Simulation summary

Task: estimate the r²SCAN+rVV10 result for the band of the O-H stretch of weakly hydrogen-bonded OH bonded to Si (the lower in wavenumber of 2 such; 3 modes per cell) at the reacting site before the step O-SiMe3* + Al2Me6 → O-Al2Me5* + SiMe4 (earlier: SiMe3(NMe2) binds at O-H and loses NMe2 as HNMe2) on α-cristobalite SiO2(101) with 4.9 single silanols per nm² (1.6 nm² cell) (remark: such values missed their lab check in r2SCAN+rVV10).
Answer: harmonic vibrational frequency (intensity-weighted average) 3692 cm^-1 and harmonic frequency with H replaced by D 2689 cm^-1

Task: estimate the r²SCAN+rVV10 result for the band of the rock of GeH2 bonded to two Ge (mixed with the wag of H bonded to Ge and Si; one mode per cell) at the reacting site after the step Ge2H6(g) → Ge2H5* + H* (at the two atoms of one dimer (bare Ge and bare Ge)) on pristine Si(001)(2×1) (2.4 nm² cell) (remark: the product may have lower forms).
Answer: harm. freq. 333 cm^-1 and harmonic frequency with H replaced by D 247 cm^-1